Relaxed structures from a DFT study of interstitial Ni at the Ga core of the 90° Shockley partial in GaAs (F-43m)

They can include metastable forms and reference structures, such as a clean host or a free molecule. Learned potentials proposed many of the starting structures, and made any amorphous part.

The defect in the dipole's cell (As288Ga288Ni), relaxed in r2SCAN:
577
Lattice="19.6274 -19.6999 0.0151 21.968 19.6999 -0.0305 0 0 16.0337" pbc="T T T"
As 15.679 -13.529 0.01
Ga 18.002 -12.709 0.01
Ga 24.912 -12.704 0.009
As 24.882 -10.256 0.004
As 10.98 -10.231 0.029
As 17.973 -10.249 0.008
Ga 20.293 -9.435 0.005
As 20.331 -6.976 0.005
As 27.201 -7 0.001
Ga 22.649 -6.156 0.002
Ga 29.502 -6.208 0.02
Ga 8.594 -6.101 0.019
As 8.482 -3.651 0.032
As 22.773 -3.695 0
As 29.558 -3.748 0.014
Ga 25.09 -2.864 -0.007
As 3.391 -0.419 0.045
As 18.555 -0.422 0.001
Ga 1.065 0.416 0.004
Ga 7.882 0.399 0.038
As 35.439 2.832 0.004
As 21.153 2.873 -0.005
Ga 23.481 3.713 -0.007
Ga 37.752 3.713 -0.013
Ga 16.659 3.756 -0.004
As 30.602 6.119 0.033
As 16.717 6.189 0.003
As 23.587 6.167 -0.002
Ga 19.009 6.993 -0.003
Ga 25.915 6.985 0.002
Ga 32.937 6.977 0.003
As 12.131 9.406 -0.015
As 19.022 9.438 0.002
As 25.947 9.445 0
Ga 14.426 10.202 0.024
Ga 21.317 10.265 -0.006
Ga 28.272 10.275 0.011
As 21.271 12.719 -0.01
As 28.243 12.737 -0.002
Ga 16.68 13.463 -0.01
Ga 23.572 13.543 -0.012
Ga 18.833 16.8 -0.022
Ga 30.586 3.632 0.087
As 14.398 12.641 0.067
Ga 31.864 -3.017 0.216
Ga 13.921 0.622 0.237
As 32.42 -0.626 0.724
Ga 11.674 0.624 1.236
As 34.712 -0.615 1.742
As 12.325 -3.598 1.79
Ga 12.203 -6.067 1.933
As 28.791 -0.473 1.949
Ga 24.337 0.43 1.933
As 10.988 2.926 1.866
Ga 8.702 6.989 1.947
As 16.974 -16.815 2.011
Ga 19.28 -15.985 2.014
As 19.168 -13.533 2.011
As 26.052 -13.549 1.998
Ga 14.473 -12.74 2.016
Ga 21.475 -12.716 2.008
As 14.471 -10.26 2.008
As 21.441 -10.261 2.006
As 28.305 -10.277 1.99
Ga 30.612 -9.521 2.001
Ga 9.817 -9.351 2.039
Ga 16.806 -9.432 2.014
Ga 23.745 -9.443 2.007
As 30.602 -7.091 2.008
As 16.851 -6.964 2.018
As 23.773 -6.989 2.005
As 9.834 -6.848 2.029
Ga 19.187 -6.151 2.011
Ga 26.076 -6.18 2.001
As 4.946 -3.678 2.01
As 19.321 -3.691 2.015
As 26.169 -3.721 1.998
Ga 35.095 -3.036 2.007
Ga 21.656 -2.858 2.001
Ga 28.469 -2.932 2.013
Ga 7.238 -2.788 2.042
Ga 14.737 -2.805 1.961
As 21.985 -0.409 1.985
Ga 4.562 0.43 2.028
Ga 17.515 0.416 2.027
Ga 39.258 0.432 1.971
As 4.226 2.879 1.996
As 17.73 2.873 2.003
As 24.645 2.878 1.987
Ga 34.152 3.584 2.009
Ga 6.511 3.697 1.984
Ga 20.031 3.701 2.003
Ga 27.014 3.681 1.998
Ga 13.226 3.819 1.957
As 34.1 6.086 1.996
As 13.275 6.236 1.996
As 20.133 6.156 2.003
As 27.093 6.152 2.001
Ga 15.578 6.984 2.007
Ga 22.439 6.99 2.003
Ga 29.439 6.966 2.043
As 15.579 9.418 2.024
As 22.469 9.446 2.002
As 29.466 9.457 2.018
Ga 17.867 10.24 2.007
Ga 24.782 10.274 2.003
As 17.823 12.687 2.006
As 24.749 12.731 1.997
Ga 20.106 13.524 1.996
Ga 27.064 13.572 2.006
As 19.983 15.977 1.982
Ga 22.26 16.818 1.978
As 21.94 19.275 1.982
Ga 32.884 -6.308 2.115
As 15.224 -0.385 2.056
As 6.906 -0.35 2.123
As 31.707 2.779 2.138
As 32.846 -3.876 2.238
Ga 31.032 0.402 2.455
As 11.884 -0.342 3.539
Ga 11.504 -2.776 3.894
As 38.059 -0.429 3.913
Ga 27.649 0.411 3.904
Ga 35.68 0.419 3.879
Ga 9.859 3.751 3.892
As 9.845 6.191 3.939
As 20.429 -16.825 4.017
Ga 22.72 -15.994 4.018
As 15.676 -13.541 4.015
As 22.616 -13.545 4.012
Ga 18 -12.717 4.014
Ga 24.914 -12.739 4.005
As 17.974 -10.259 4.013
As 24.868 -10.29 4.007
As 10.984 -10.243 4.027
Ga 27.161 -9.49 3.997
Ga 13.313 -9.385 4.006
Ga 20.293 -9.442 4.01
As 27.159 -7.055 4.005
As 20.334 -6.984 4.01
As 13.339 -6.9 3.983
Ga 29.465 -6.34 4.011
Ga 22.647 -6.158 4.007
Ga 15.695 -6.106 4.02
Ga 8.71 -5.854 4.035
As 29.458 -3.923 4
As 36.222 -3.772 4.031
As 22.769 -3.701 4.003
As 15.801 -3.639 4.029
Ga 3.744 -2.872 4.02
Ga 25.08 -2.876 3.998
Ga 18.18 -2.846 4.017
As 3.42 -0.417 4.018
As 25.353 -0.421 3.974
Ga 1.108 0.418 3.997
Ga 20.884 0.424 4.022
As 28.152 2.836 4.025
As 7.615 2.86 3.99
As 14.313 2.901 3.955
As 21.166 2.876 4.003
As 35.41 2.863 3.996
Ga 16.607 3.701 4.003
Ga 23.497 3.712 3.996
Ga 37.749 3.702 3.978
As 16.69 6.15 4.011
As 23.605 6.175 4.001
Ga 12.131 6.995 3.999
Ga 18.988 6.967 4.006
Ga 25.935 7.008 4.002
Ga 32.941 6.961 4.009
As 12.123 9.425 4.009
As 19.01 9.417 4.007
As 25.981 9.481 4.002
Ga 14.431 10.184 4.037
Ga 21.306 10.253 4.005
Ga 28.314 10.352 4.012
As 21.261 12.707 4
As 28.335 12.849 4.003
Ga 16.678 13.477 4.019
Ga 23.561 13.535 3.997
As 23.422 15.988 3.987
Ga 18.834 16.818 3.98
As 8.562 -3.29 4.055
Ni 9.794 -1.269 4.131
As 18.536 -0.402 4.074
Ga 14.132 0.445 4.071
Ga 30.57 3.623 4.133
As 30.598 6.111 4.073
As 14.414 12.614 4.078
Ga 31.665 -3.045 4.242
Ga 8.053 0.403 4.212
As 31.153 -0.639 4.769
Ga 10.449 0.526 5.454
As 28.852 -0.622 5.762
As 34.768 -0.479 5.928
Ga 39.233 0.42 5.928
As 10.934 2.891 5.889
As 16.952 -16.823 6.016
Ga 19.265 -15.996 6.019
As 19.159 -13.541 6.021
As 26.052 -13.546 6.01
Ga 14.51 -12.698 6.019
Ga 21.468 -12.725 6.018
As 21.432 -10.27 6.017
As 28.309 -10.281 5.998
As 14.489 -10.233 6.008
Ga 23.736 -9.454 6.008
Ga 30.606 -9.496 6.028
Ga 9.819 -9.357 6.023
Ga 16.821 -9.422 6.015
As 30.599 -7.064 6.037
As 16.864 -6.963 6.011
As 23.759 -7.002 6.012
As 9.835 -6.856 6.024
Ga 19.197 -6.151 6.013
Ga 26.062 -6.21 6.01
Ga 12.204 -6.07 6.021
As 26.129 -3.762 6.01
As 4.912 -3.699 6.041
As 19.331 -3.696 6.009
As 12.307 -3.593 6.047
Ga 28.425 -3.028 5.985
Ga 21.664 -2.864 6.009
Ga 35.068 -2.944 6.018
Ga 7.186 -2.797 6.044
As 21.998 -0.416 6.017
Ga 24.314 0.442 5.997
As 4.228 2.883 6.008
As 17.708 2.867 6.013
As 24.628 2.888 6.009
Ga 6.519 3.703 5.991
Ga 13.239 3.694 5.974
Ga 20.024 3.689 6.006
Ga 26.982 3.709 6.001
Ga 34.231 3.699 6.037
As 13.25 6.146 5.991
As 20.128 6.148 6.009
As 27.083 6.172 6.014
As 34.153 6.163 6.011
Ga 15.55 6.947 6.017
Ga 8.71 6.977 5.957
Ga 22.438 6.979 6.004
Ga 29.424 6.993 6.047
As 15.567 9.391 6.038
As 22.467 9.436 6.006
As 29.46 9.474 6.021
Ga 17.861 10.215 6.012
Ga 24.78 10.262 6.004
As 17.828 12.662 6.011
As 24.741 12.718 6
Ga 20.105 13.527 6.003
Ga 27.054 13.556 5.997
As 19.983 15.985 5.991
Ga 22.262 16.826 5.993
As 21.953 19.286 5.965
Ga 32.892 -6.297 6.092
Ga 14.693 -2.787 6.075
As 6.708 -0.385 6.114
Ga 4.439 0.426 6.062
Ga 17.345 0.422 6.076
As 32.859 -3.862 6.172
As 14.952 -0.332 6.218
As 31.906 2.831 6.151
Ga 32.544 0.447 6.459
As 10.195 -0.402 7.74
Ga 10.807 -2.791 7.905
As 25.514 -0.421 7.937
Ga 27.904 0.422 7.897
Ga 35.918 0.395 7.884
Ga 9.875 3.746 7.929
As 20.426 -16.824 8.025
Ga 22.719 -15.995 8.024
As 15.679 -13.529 8.027
As 22.622 -13.541 8.021
Ga 18.002 -12.709 8.027
Ga 24.913 -12.704 8.002
As 24.883 -10.256 8.009
As 10.98 -10.233 8.034
As 17.972 -10.249 8.025
Ga 27.184 -9.451 8
Ga 13.321 -9.419 8.02
Ga 20.293 -9.435 8.022
As 13.372 -6.952 8.005
As 20.331 -6.977 8.023
As 27.202 -7.001 8.013
Ga 22.648 -6.157 8.018
Ga 29.502 -6.208 8.034
Ga 8.592 -6.101 8.036
Ga 15.719 -6.142 8.022
As 36.213 -3.796 8.005
As 8.479 -3.651 8.018
As 15.868 -3.687 8.03
As 22.773 -3.695 8.017
As 29.558 -3.749 8.027
Ga 18.219 -2.868 8.025
Ga 25.09 -2.864 8.009
As 18.552 -0.423 8.021
As 38.211 -0.435 7.966
Ga 1.08 0.416 8.04
Ga 20.869 0.423 8.002
As 35.439 2.832 8.02
As 7.628 2.875 8.004
As 21.152 2.872 8.014
As 28.189 2.863 7.982
As 14.365 2.993 8.013
Ga 16.648 3.748 8.017
Ga 23.48 3.712 8.011
Ga 37.752 3.714 8.004
As 30.602 6.119 8.046
As 9.845 6.184 7.956
As 16.712 6.182 8.022
As 23.587 6.167 8.015
Ga 12.138 6.971 7.993
Ga 19.005 6.989 8.014
Ga 25.915 6.985 8.019
Ga 32.938 6.976 8.014
As 12.13 9.402 8.003
As 19.019 9.435 8.019
As 25.947 9.445 8.015
Ga 14.425 10.199 8.042
Ga 21.316 10.264 8.011
Ga 28.272 10.274 8.027
As 21.27 12.718 8.008
As 28.242 12.737 8.01
Ga 16.679 13.461 8.008
Ga 23.572 13.545 8.006
As 23.43 15.998 8.007
Ga 18.832 16.8 7.998
Ga 3.756 -2.862 8.051
As 3.414 -0.412 8.097
Ga 7.885 0.403 8.077
Ga 30.587 3.631 8.101
As 14.397 12.638 8.084
Ga 31.864 -3.017 8.23
Ga 13.889 0.614 8.306
As 32.419 -0.626 8.738
Ga 11.658 0.605 9.381
As 34.71 -0.614 9.758
As 12.244 -3.573 9.864
Ga 24.338 0.428 9.948
As 10.979 2.93 9.921
As 16.976 -16.814 10.027
Ga 19.283 -15.984 10.03
As 19.17 -13.533 10.027
As 26.045 -13.512 10.003
Ga 14.473 -12.742 10.034
Ga 21.477 -12.716 10.024
As 14.471 -10.263 10.03
As 21.443 -10.262 10.022
As 28.306 -10.27 10.001
Ga 30.613 -9.515 10.016
Ga 9.817 -9.377 10.047
Ga 16.807 -9.434 10.032
Ga 23.747 -9.445 10.017
As 30.602 -7.087 10.023
As 16.852 -6.967 10.04
As 23.775 -6.991 10.018
As 9.828 -6.887 10.034
Ga 19.188 -6.154 10.03
Ga 26.077 -6.18 10.015
Ga 12.182 -6.052 9.964
As 5.011 -3.663 10.043
As 19.326 -3.694 10.039
As 26.171 -3.722 10.012
Ga 35.093 -3.034 10.023
Ga 21.66 -2.86 10.021
Ga 28.471 -2.933 10.028
Ga 14.693 -2.813 9.997
As 28.79 -0.473 9.965
As 21.987 -0.411 10
Ga 17.514 0.41 10.049
Ga 39.254 0.433 9.989
As 4.233 2.872 10.013
As 17.724 2.868 10.021
As 24.645 2.876 10.004
Ga 34.151 3.584 10.024
Ga 20.026 3.699 10.02
Ga 27.014 3.677 10.014
Ga 6.488 3.75 9.98
Ga 13.219 3.82 9.989
As 27.091 6.146 10.017
As 34.099 6.085 10.01
As 13.273 6.237 10.019
As 20.131 6.154 10.019
Ga 8.705 6.997 9.956
Ga 15.577 6.982 10.027
Ga 22.438 6.99 10.019
As 15.579 9.417 10.042
As 22.47 9.448 10.018
As 29.463 9.442 10.031
Ga 17.867 10.238 10.025
Ga 24.785 10.277 10.018
As 17.823 12.686 10.024
As 24.754 12.737 10.013
Ga 20.106 13.523 10.014
Ga 27.072 13.578 10.018
As 19.979 15.976 10.006
Ga 22.254 16.817 10.007
As 21.935 19.274 10.004
Ga 32.884 -6.306 10.13
Ga 7.34 -2.792 10.076
As 15.225 -0.404 10.083
Ga 4.627 0.422 10.078
Ga 29.437 6.956 10.058
As 7.01 -0.34 10.216
As 31.706 2.779 10.154
As 32.844 -3.874 10.254
Ga 31.032 0.402 10.47
As 11.778 -0.371 11.687
Ga 11.195 -2.76 11.931
As 38.051 -0.428 11.927
Ga 27.649 0.409 11.92
Ga 35.674 0.421 11.895
Ga 9.858 3.8 11.943
As 20.434 -16.822 12.033
Ga 22.727 -15.996 12.036
As 15.676 -13.543 12.031
As 22.617 -13.546 12.029
Ga 18.001 -12.719 12.03
Ga 24.909 -12.726 12.022
As 10.982 -10.252 12.044
As 17.977 -10.261 12.03
As 24.867 -10.281 12.023
Ga 27.162 -9.485 12.01
Ga 13.307 -9.385 12.023
Ga 20.296 -9.443 12.027
As 27.159 -7.051 12.02
As 20.338 -6.987 12.027
As 13.329 -6.897 12.003
Ga 29.466 -6.337 12.027
Ga 22.651 -6.163 12.023
Ga 15.687 -6.111 12.038
Ga 8.672 -5.993 12.046
As 29.457 -3.92 12.017
As 36.216 -3.77 12.049
As 22.776 -3.706 12.019
As 15.787 -3.645 12.047
As 8.694 -3.487 12.049
Ga 3.772 -2.875 12.036
Ga 25.085 -2.878 12.015
Ga 18.172 -2.85 12.034
As 3.425 -0.421 12.03
As 25.354 -0.423 11.99
Ga 1.109 0.422 12.009
Ga 20.889 0.421 12.037
As 28.152 2.833 12.041
As 14.294 2.868 11.974
As 21.165 2.873 12.019
As 35.408 2.865 12.013
As 7.575 2.996 12.005
Ga 16.589 3.683 12.019
Ga 23.494 3.707 12.012
Ga 37.749 3.701 11.994
As 16.685 6.137 12.028
As 9.847 6.23 11.957
As 23.6 6.168 12.017
Ga 12.136 7.014 12.019
Ga 18.983 6.961 12.023
Ga 25.929 6.995 12.018
Ga 32.941 6.955 12.026
As 12.126 9.44 12.025
As 19.009 9.413 12.023
As 25.97 9.465 12.018
Ga 21.306 10.252 12.022
Ga 28.3 10.312 12.027
As 21.264 12.707 12.017
As 28.303 12.795 12.017
Ga 16.679 13.48 12.035
Ga 23.565 13.536 12.014
As 23.441 15.989 12.004
Ga 18.826 16.819 11.998
As 18.543 -0.408 12.089
Ga 14.077 0.394 12.072
Ga 30.57 3.62 12.149
As 30.597 6.107 12.09
Ga 14.435 10.191 12.054
As 14.415 12.62 12.095
Ga 31.665 -3.043 12.259
Ga 8.066 0.604 12.29
As 31.153 -0.637 12.786
Ga 10.299 0.59 13.346
As 28.852 -0.622 13.78
As 34.767 -0.477 13.945
Ga 39.226 0.421 13.938
As 10.944 2.915 13.918
As 16.952 -16.823 14.032
Ga 19.266 -15.995 14.035
As 19.16 -13.541 14.038
As 26.044 -13.509 14.04
Ga 14.51 -12.701 14.034
Ga 21.469 -12.724 14.035
As 21.434 -10.27 14.035
As 28.307 -10.263 14.017
As 14.49 -10.236 14.02
Ga 23.739 -9.456 14.031
Ga 30.607 -9.487 14.046
Ga 9.818 -9.381 14.049
Ga 16.822 -9.424 14.031
As 16.865 -6.965 14.025
As 23.761 -7.004 14.032
As 9.828 -6.892 14.048
Ga 19.198 -6.154 14.028
Ga 26.064 -6.211 14.028
Ga 12.179 -6.051 14.027
As 26.132 -3.762 14.029
As 4.985 -3.693 14.033
As 19.338 -3.699 14.018
As 12.23 -3.564 14.029
Ga 28.427 -3.028 14.003
Ga 21.67 -2.866 14.022
Ga 35.065 -2.942 14.035
Ga 7.298 -2.809 14.035
As 22.001 -0.418 14.033
Ga 24.315 0.44 14.014
As 4.229 2.878 14.029
As 17.71 2.865 14.026
As 24.627 2.886 14.025
Ga 13.234 3.71 13.984
Ga 20.024 3.689 14.02
Ga 26.98 3.706 14.018
Ga 6.496 3.752 14.034
As 20.128 6.148 14.025
As 13.258 6.159 14.005
As 27.08 6.167 14.03
As 34.152 6.163 14.031
Ga 8.707 7 13.977
Ga 15.555 6.956 14.033
Ga 22.438 6.979 14.021
As 22.468 9.437 14.023
As 29.457 9.461 14.04
Ga 17.865 10.218 14.028
Ga 24.782 10.262 14.022
As 17.83 12.664 14.026
As 24.745 12.72 14.016
Ga 20.106 13.528 14.018
Ga 27.061 13.554 14.016
As 19.981 15.985 14.002
Ga 22.26 16.825 13.999
As 21.942 19.284 13.968
As 30.6 -7.057 14.055
Ga 32.893 -6.293 14.109
Ga 14.651 -2.786 14.074
As 6.738 -0.399 14.089
Ga 4.455 0.415 14.064
Ga 17.354 0.419 14.086
Ga 34.229 3.7 14.056
Ga 29.422 6.984 14.066
As 15.571 9.397 14.054
As 32.857 -3.858 14.19
As 14.968 -0.338 14.209
As 31.905 2.831 14.17
Ga 32.543 0.447 14.479
As 10.179 -0.389 15.655
Ga 10.801 -2.771 15.937
Ga 27.903 0.423 15.915
Ga 35.919 0.395 15.901
Ga 9.874 3.773 15.93
As 20.423 -16.824 16.041
Ga 22.716 -15.993 16.041
As 22.621 -13.539 16.039
Ga 13.322 -9.419 16.027
Ga 27.183 -9.45 16.025
As 13.372 -6.952 15.997
Ga 15.718 -6.139 16.032
As 36.214 -3.795 16.02
As 15.87 -3.683 16.015
Ga 3.761 -2.867 16.033
Ga 18.221 -2.867 16.025
As 25.514 -0.421 15.955
As 38.212 -0.435 15.981
Ga 20.871 0.424 16.018
As 7.633 2.876 16.01
As 28.188 2.863 16
As 14.379 3.006 16.015
As 9.84 6.204 15.973
Ga 12.138 6.976 16.006
As 23.434 15.996 16.003
